Simulation summary

PtCu2Al (C2/m), (010) surface, 6.9 Å film | HSE06 hybrid DFT | work function: 4.4 eV
Fe3Co2Pt4Ni (Pmm2, orthorhombic), (110) surface plane, thickness t = 4.3 Å | HSE06 hybrid DFT | work function: 4.7 eV